First-principles data

According to r²SCAN, rhombohedral Zr3Rh4 (R-3, no. 148) has a mean interband ε2 from 800 to 2500 nm of 42.

According to r²SCAN, tetragonal Zr2Ga2Al (P4/mbm, no. 127) has a mean interband ε2 from 800 to 2500 nm of 28.

According to r²SCAN, hexagonal Er3NiAl3Ge2 (P-62m, no. 189) has a mean interband ε2 from 800 to 2500 nm of 16.

At the r²SCAN level, orthorhombic HfZn2Ge2 (Cmcm, no. 63) shows a mean interband ε2 from 800 to 2500 nm of 44.

According to r2SCAN+rVV10, NbSe2 (R-3m) has a mean interband ε2 from 800 to 2500 nm of 14.

According to r²SCAN, tetragonal Ti2Ni2Cu (P4/mbm, no. 127) has a mean interband ε2 from 800 to 2500 nm of 37.

According to r²SCAN, tetragonal Pt9Sn2Sb (P4/mmm, no. 123) has a mean interband ε2 from 800 to 2500 nm of 16.

At the r²SCAN level, tetragonal Fe4Pt5Au (P4/mmm, no. 123) shows a mean interband ε2 from 800 to 2500 nm of 26.

At the r²SCAN level, monoclinic ScPd2 (C2/m, no. 12) shows a mean interband ε2 from 800 to 2500 nm of 24.

According to r²SCAN, hexagonal HoPtIn (P-62m, no. 189) has a mean interband ε2 from 800 to 2500 nm of 23.

At the r2SCAN+rVV10 level, Bi3Te2Se2 (C2/m) shows a mean interband ε2 from 800 to 2500 nm of 8.9.

At the r²SCAN level, tetragonal Nb2ZnIn (P4/mmm, no. 123) shows a mean interband ε2 from 800 to 2500 nm of 33.

At the r²SCAN level, hexagonal ScZnGe (P6_3/mmc, no. 194) shows a mean interband ε2 from 800 to 2500 nm of 25.

According to r2SCAN+rVV10, Ag2CuAlTe4 (I-4) has a mean interband ε2 from 800 to 2500 nm of 13.

According to r²SCAN, orthorhombic La3Pt2Au3 (Cmcm, no. 63) has a mean interband ε2 from 800 to 2500 nm of 37.

At the r²SCAN level, Ti4NbB6 (Cmmm) shows a mean interband ε2 from 800 to 2500 nm of 29.

At the r²SCAN level, hexagonal HoAuSn (P6_3mc, no. 186) shows a mean interband ε2 from 800 to 2500 nm of 12.

At the r²SCAN level, tetragonal Zr2C (P4_2/mnm, no. 136) shows a mean interband ε2 from 800 to 2500 nm of 20.

According to r²SCAN, orthorhombic Y2PdSi (Amm2, no. 38) has a mean interband ε2 from 800 to 2500 nm of 31.

According to r²SCAN, Tb2Mo3Si4 (P21/c) has a mean interband ε2 from 800 to 2500 nm of 34.

At the r²SCAN level, orthorhombic Ba2ZnGa2 (Immm, no. 71) shows a mean interband ε2 from 800 to 2500 nm of 18.

According to r²SCAN, trigonal Ti3MoGa2C2 (P3m1, no. 156) has a mean interband ε2 from 800 to 2500 nm of 32.

At the r²SCAN level, HfTaGa (Ima2) shows a mean interband ε2 from 800 to 2500 nm of 32.

At the r²SCAN level, rhombohedral CaSc3Rh4 (R-3m, no. 166) shows a mean interband ε2 from 800 to 2500 nm of 32.